DFT results

bare C54-TiSi2(001), (cyclopentadienyl)trimethoxohafnium adsorbed, 1.57 nm² cell, gas at 10 Pa by transition-state theory on r2SCAN+rVV10 (remark: not checked against measurements; the slab has a lower form) → log10 θ_mol,eq (fractional, non-reactive) at 250 °C 0.0
clean Mo(110), reaction [C5HF6O2]* + Mo(CO)6 → [C5HF6O2]Mo(CO)5* + CO at a full inhibitor layer of hexafluoroacetylacetone (enol) (bound by Hhfac → C5HO2F6* + ½ H2; 2.6 per nm²), supercell area 1.54 nm², p_gas = 10 Pa by transition-state theory on r2SCAN+rVV10 (remark: not checked against measurements; a higher saddle may lie on the way; an unconfirmed saddle; with estimated vibrations) → log10(ν / s⁻¹) of the reaction out of the adsorbed state at 250 °C 9.0
β-Si3N4(0001) with 6.0 OH and 6.0 NH per nm², carrying the product of O-H* + RuCpEt(CO)2 → O-Ru(C5H5)(CO)2* + C2H6, reaction Ru(C5H5)(CO)2* + H2 → RuH(CO)2* + CpH, A = 1.50 nm² per cell by ωB97M-V//r2SCAN+rVV10 (remark: not checked against measurements; the slab has a lower form) → ΔEr for forming the adsorbed products from the non-interacting reactants 0.25 eV, net reaction energy with reactants and products at infinite separation 1.67 eV, energy of the separated products relative to the separated reactants, with surface annealing 1.20 eV, energy cost of desorbing the volatile by-product 1.42 eV
amorphous Ta2O5 at 4.7 OH·nm⁻² bearing the O-MoH(C5H5)2* species left when Cp2MoH2 reacts with O-H* and gives off H2, reaction MoH(C5H5)2* + H2 → MoH2(C5H5)2* + H* (with that H on an atom that held the fragment, and then MoC10H12 leaves to the gas), A = 1.27 nm² per cell by ωB97M-V//r2SCAN+rVV10 (remark: not checked against measurements; one patch of a glass that a learned potential made; the precursor's own reaction is doubtful; the slab has a lower form) → ΔEr for forming the adsorbed products from the non-interacting reactants -0.33 eV, net reaction energy with reactants and products at infinite separation 1.10 eV, energy cost of desorbing the volatile by-product 1.43 eV
bare TiN(100), RuO4 adsorbed on a full inhibitor layer of acetic acid (bound by AcOH → C2H3O2* + ½ H2; 5.6 per nm²), less one molecule per cell,, 1.78 nm² cell, gas at 10 Pa by transition-state theory on rev-vdW-DF2//r2SCAN+rVV10 (remark: not checked against measurements; its electronic state is in doubt; with estimated vibrations) → log10 θ_mol,eq (fractional, non-reactive) at 250 °C 0.0
OH-terminated amorphous HfO2 (6.7 OH nm⁻²), H2O adsorbed on a full inhibitor layer of octylphosphonic acid (bound by OctPO3H2 + OH* → PC8H17O3* + H* + H2O; 5.0 per nm²), A = 1.19 nm² per cell by rev-vdW-DF2//r2SCAN+rVV10 (remark: r2SCAN+rVV10 missed its lab check on layers' densities and losses; one patch of a glass that a learned potential made) → non-dissociative adsorption energy (negative if bound) -0.20 eV
4H-SiC(0001) with 1 ML of H (one atop each surface Si), (cyclopentadienyl)tris(dimethylamido)hafnium adsorbed, A = 0.98 nm² per cell by r2SCAN+rVV10 (remark: on the hexagonally stacked one of this polytype's two terraces) → Δμz of the cell on adsorption, with z along the outward normal and positive meaning positive end outward 0.05 e Å, vibrational zero-point term in the adsorption energy 0.02 eV, harmonic adsorption entropy at 250 °C and 1 bar -206 J/(mol K)
bare Cu(111), reaction C4H7O2* + H2 → nPrCOOH + H* at a full inhibitor layer of butanoic acid (bound by nPrCOOH → C4H7O2* + ½ H2; 6.1 per nm²), 1.48 nm² cell by r2SCAN+rVV10 (remark: this method missed its lab check on layers' densities and losses) → energy barrier with respect to the adsorbed state 0.72 eV, transition-state energy relative to the separated reactants 0.61 eV, ΔEr for forming the adsorbed products from the non-interacting reactants -0.09 eV, net reaction energy with reactants and products at infinite separation 0.55 eV, energy cost of desorbing the volatile by-product 0.65 eV
bare W(110), reaction [C8H17S]* + MoCl5 → Cl* + [C8H17S]MoCl4* at a full inhibitor layer of 1-octanethiol (bound by OctSH → C8H17S* + ½ H2; 6.1 per nm²), less one molecule per cell,, 1.48 nm² cell, gas at 10 Pa by transition-state theory on rev-vdW-DF2//r2SCAN+rVV10 (remark: not checked against measurements; from a constrained structure, not a true saddle; the adsorbed precursor is ionized, so this holds only at about one per cell; the separated products may be too high; the top may be a constrained point on the way into the layer; with estimated vibrations) → log10 of net reaction events per site per second at 250 °C, disregarding competing reactions -1.6, log10 of net reaction events per site per second at 400 °C, disregarding competing reactions -1.4, log10 of net reaction events per site per second at 550 °C, disregarding competing reactions -1.3
hydroxylated monoclinic ZrO2(-111), with 4.5 bridging OH per nm², carrying the product of O-H* + Ru(EtCp)(dmpd) → O-Ru(EtCp)* + Hdmpd, reaction Ru(EtCp)* + H2 → RuH* + EtCpH, A = 1.33 nm² per cell by rev-vdW-DF2//r2SCAN+rVV10 (remark: not checked against measurements) → net reaction energy with reactants and products at infinite separation 2.78 eV
clean Ru(0001), reaction C5H9O2* + H2O → tBuCOOH + OH* at a full inhibitor layer of pivalic acid (bound by tBuCOOH → C5H9O2* + ½ H2; 3.8 per nm²), A = 1.57 nm² per cell by RPBE//r2SCAN+rVV10 (remark: r2SCAN+rVV10 missed its lab check on layers' densities and losses) → energy barrier with respect to the adsorbed state 0.72 eV, transition-state energy relative to the separated reactants 0.52 eV, ΔEr for forming the adsorbed products from the non-interacting reactants 0.47 eV, net reaction energy with reactants and products at infinite separation -1.03 eV, energy of the separated products relative to the separated reactants, with surface annealing -1.22 eV, energy cost of desorbing the volatile by-product -1.50 eV
disordered RuO2 layer on Ru(0001), with 3.8 OH per nm² (a model of ruthenium's native oxide), trichloro(cyclopentadienyl)hafnium adsorbed, supercell area 1.57 nm², p_gas = 10 Pa by transition-state theory on optB88-vdW//r2SCAN+rVV10 (remark: not checked against measurements; a structure isn't fully relaxed; includes a change of the surface's moments; its electronic state is in doubt; one patch of a glass that a learned potential made) → log10 θ_mol,eq (fractional, non-reactive) at 250 °C 0.0